Calculated properties

Calculations on Ta2Ru5AlB2 (P4/mbm) with DFT-r2SCAN yield a number of 5d electrons per tantalum atom in filled states of 3.7, a mean energy of the filled tantalum 5d states measured from the Fermi level of -2.98 eV, a number of 4d electrons per ruthenium atom in filled states of 7.3, a mean energy of the filled ruthenium 4d states measured from the Fermi level of -2.92 eV, a number of 3p electrons per aluminum atom in filled states of 2.2 and a mean energy of the filled aluminum 3p states measured from the Fermi level of -3.45 eV.

With r2SCAN+rVV10, we obtain for Ta<sub>2</sub>AlTe<sub>4</sub> (P2<sub>1</sub>/c) a number of 3p electrons per aluminum atom in filled states of 2.2, a number of 5d electrons per tantalum atom in filled states of 4.1, a mean energy of the filled tantalum 5d states measured from the Fermi level of -2.29 eV, a number of 5s electrons per tellurium atom in filled states of 1.8, a mean energy of the filled tellurium 5s states measured from the Fermi level of -11.25 eV and a number of 5p electrons per tellurium atom in filled states of 4.2.

Calculations on In<sub>3</sub>Ba<sub>9</sub>O<sub>2</sub> (P-3m1) with DFT-r2SCAN yield a number of 2p electrons per oxygen atom in filled states of 5.3 and a mean energy of the filled oxygen 2p states measured from the Fermi level of -4.13 eV.

Calculations on KCo2As2 (I4/mmm) with DFT-r2SCAN yield a number of 4p electrons per arsenic atom in filled states of 3.8 and a mean energy of the filled arsenic 4p states measured from the Fermi level of -3.97 eV.

With DFT-r2SCAN, we obtain for Y<sub>5</sub>La<sub>4</sub>Ca (C2/m) a number of 5d electrons per lanthanum atom in filled states of 2.5, a mean energy of the filled lanthanum 5d states measured from the Fermi level of -0.99 eV, a number of 4f electrons per lanthanum atom in filled states of 0.1, a mean energy of the filled lanthanum 4f states measured from the Fermi level of -0.63 eV, a number of 4d electrons per yttrium atom in filled states of 1.9 and a mean energy of the filled yttrium 4d states measured from the Fermi level of -0.89 eV.

Calculations on Bi<sub>4</sub>Sn<sub>3</sub> (P-43m) with r2SCAN+rVV10 yield a number of 5s electrons per tin atom in filled states of 1.5, a barycentre of the filled part of the Sn 5s band referenced to the valence band edge E<sub>v</sub> of -7.01 eV, a number of 5p electrons per tin atom in filled states of 2.5, a number of 6s electrons per bismuth atom in filled states of 1.8, a barycentre of the filled part of the Bi 6s band referenced to the valence band edge E<sub>v</sub> of -10.58 eV and a number of 6p electrons per bismuth atom in filled states of 3.2.

With r2SCAN+U, we obtain for Np<sub>3</sub>GaTl<sub>2</sub>O<sub>12</sub> (P-1) a number of 6s electrons per thallium atom in filled states of 1.9, a barycentre of the filled part of the Tl 6s band referenced to the valence band edge E<sub>v</sub> of -3.05 eV, a number of 6p electrons per thallium atom in filled states of 0.4, a barycentre of the filled part of the Tl 6p band referenced to the valence band edge E<sub>v</sub> of -2.54 eV, a number of 4s electrons per gallium atom in filled states of 0.5 and a barycentre of the filled part of the Ga 4s band referenced to the valence band edge E<sub>v</sub> of -6.91 eV.

With DFT-r2SCAN, we obtain for Pb<sub>2</sub>OSe (Pnma) a number of 4p electrons per selenium atom in filled states of 4.5 and a barycentre of the filled part of the Se 4p band referenced to the valence band edge E<sub>v</sub> of -1.84 eV.

With DFT-r2SCAN, we obtain for Au<sub>3</sub>Ca<sub>2</sub>Ba<sub>2</sub> (C2/m) a number of 5p electrons per barium atom in filled states of 6.0, a mean energy of the filled barium 5p states measured from the Fermi level of -14.32 eV, a number of 5d electrons per gold atom in filled states of 9.9 and a mean energy of the filled gold 5d states measured from the Fermi level of -4.75 eV.

With DFT-r2SCAN, we obtain for SnCo<sub>4</sub>Sb<sub>12</sub> (Im-3) a number of 5s electrons per antimony atom in filled states of 1.7, a mean energy of the filled antimony 5s states measured from the Fermi level of -9.54 eV, a number of 5p electrons per antimony atom in filled states of 3.3 and a mean energy of the filled antimony 5p states measured from the Fermi level of -3.47 eV.

Calculations on RuFe<sub>2</sub>I<sub>8</sub> (C2/m) with r2SCAN+U+rVV10 yield a number of 3d electrons per iron atom in filled states of 6.1, a barycentre of the filled part of the Fe 3d band referenced to the valence band edge E<sub>v</sub> of -5.76 eV, a number of 4d electrons per ruthenium atom in filled states of 7.2, a barycentre of the filled part of the Ru 4d band referenced to the valence band edge E<sub>v</sub> of -1.87 eV, a number of 5p electrons per iodine atom in filled states of 5.3 and a barycentre of the filled part of the I 5p band referenced to the valence band edge E<sub>v</sub> of -2.60 eV.

With DFT-r2SCAN, we obtain for wolframite indium orthotantalate a number of 2p electrons per oxygen atom in filled states of 4.9 and a barycentre of the filled part of the O 2p band referenced to the valence band edge E<sub>v</sub> of -2.08 eV.

With DFT-r2SCAN, we obtain for gallium orthoniobate (GaNbO<sub>4</sub>) (C2/m) a number of 4s electrons per gallium atom in filled states of 0.5, a barycentre of the filled part of the Ga 4s band referenced to the valence band edge E<sub>v</sub> of -5.51 eV, a number of 4p electrons per gallium atom in filled states of 0.7, a barycentre of the filled part of the Ga 4p band referenced to the valence band edge E<sub>v</sub> of -3.50 eV, a number of 4d electrons per niobium atom in filled states of 2.5 and a barycentre of the filled part of the Nb 4d band referenced to the valence band edge E<sub>v</sub> of -3.32 eV.

With DFT-r2SCAN, we obtain for CuCo<sub>2</sub>Ta (P4/mmm) a number of 5d electrons per tantalum atom in filled states of 4.1, a mean energy of the filled tantalum 5d states measured from the Fermi level of -3.64 eV, a number of 3d electrons per cobalt atom in filled states of 8.0, a mean energy of the filled cobalt 3d states measured from the Fermi level of -2.17 eV, a number of 3d electrons per copper atom in filled states of 9.6 and a mean energy of the filled copper 3d states measured from the Fermi level of -3.80 eV.

With r2SCAN+rVV10, we obtain for GaSr<sub>2</sub>O<sub>3</sub>Br (P4/nmm) a number of 4s electrons per gallium atom in filled states of 0.5, a barycentre of the filled part of the Ga 4s band referenced to the valence band edge E<sub>v</sub> of -5.90 eV, a number of 4p electrons per gallium atom in filled states of 0.8, a barycentre of the filled part of the Ga 4p band referenced to the valence band edge E<sub>v</sub> of -3.39 eV, a number of 2p electrons per oxygen atom in filled states of 5.2 and a barycentre of the filled part of the O 2p band referenced to the valence band edge E<sub>v</sub> of -1.85 eV.

Calculations on Ga2NiSm (Cmmm, No. 65) with DFT-r2SCAN yield a number of 4p electrons per gallium atom in filled states of 2.3 and a mean energy of the filled gallium 4p states measured from the Fermi level of -2.65 eV.